{"compound": "Ga2O3", "space_group": "R-3c", "system": "α-Al2O3 structure type, tensile axis ∥ [2-1-10], other σij = 0", "method": "r2SCAN meta-GGA", "length of the most stretched Ga–O bond at 0% tensile strain [Å]": 2.076, "length of the most stretched Ga–O bond at 1% tensile strain [Å]": 2.089, "length of the most stretched Ga–O bond at 2.5% tensile strain [Å]": 2.109, "length of the most stretched Ga–O bond at 5% tensile strain [Å]": 2.150, "length of the most stretched Ga–O bond at 7.5% tensile strain [Å]": 2.203, "length of the most stretched Ga–O bond at 10% tensile strain [Å]": 2.269}